DFT results

Calculations on Al9Co2 (P21/c) with AM05 (remark: doubtful: it includes the strain energy of another functional's geometry) yield an enthalpy of formation of -0.32 eV per atom. In experiments on it, the formation enthalpy is -79.2 kcal/mol (298 K). With r2SCAN+D3(BJ), we obtain for silicon dioxide (P6322) an enthalpy of formation of -3.01 eV per atom. Experimentally, SiO2 (alpha quartz, P3121) has a formation enthalpy of -910.94 kJ/mol. Calculations on LaAl6 (Pm-3m) with LDA yield an enthalpy of formation of 0.60 eV per atom. With MS2, we obtain for GeNi6Pd2Si7 (Pm) (remark: doubtful: it includes the strain energy of another functional's geometry) an enthalpy of formation of -0.37 eV per atom. Calculations on beta-silicon carbide with PBEsol (remark: doubtful: it includes the strain energy of another functional's geometry) yield an enthalpy of formation of -0.27 eV per atom. In the lab, SiC (F-43m) shows a formation enthalpy of -65.3 kJ/mol (β, cubic, 298 K). With PBE+D3(BJ), we obtain for Ag2Sn3 (P-3m1) an enthalpy of formation of 0.10 eV per atom. With rev-vdW-DF2, we obtain for CMo2NTi2 (Pm) (remark: doubtful: it includes the strain energy of another functional's geometry) an enthalpy of formation of -0.81 eV per atom. With PBEsol, we obtain for Ag3Pd3Sn2 (Pmm2) an enthalpy of formation of -0.28 eV per atom. With PBEsol, we obtain for gallium antimonate (P3121) (remark: doubtful: it includes the strain energy of another functional's geometry) an enthalpy of formation of -1.25 eV per atom. Calculations on HfO4W (P4/mmm) with WC (remark: doubtful: it includes the strain energy of another functional's geometry) yield an enthalpy of formation of -2.60 eV per atom. Calculations on In2Ni (I4/mcm) with SevenNet-0 (machine-learned potential) yield an enthalpy of formation of -0.16 eV per atom. With PBEsol, we obtain for CSn9 (I-4) an enthalpy of formation of 0.23 eV per atom. Calculations on Zr2Co2BiSb (R3m) with PBEsol yield an enthalpy of formation of -0.68 eV per atom. With PBE, we obtain for GeHf2O8Si (Cmmm) an enthalpy of formation of -2.72 eV per atom. Calculations on Al2LuScSe6 (P21/c) with rVV10 (remark: doubtful: it includes the strain energy of another functional's geometry) yield an enthalpy of formation of -1.11 eV per atom. Calculations on In3GaNSb3 (Amm2) with PBEsol yield an enthalpy of formation of 0.09 eV per atom.